Calculated properties

When Al$_{6}$CuIrMo (space group I4mm) is calculated with r2SCAN, the DOS within ~0.2 eV of E$_{F}$ is 0.384 states/eV per atom.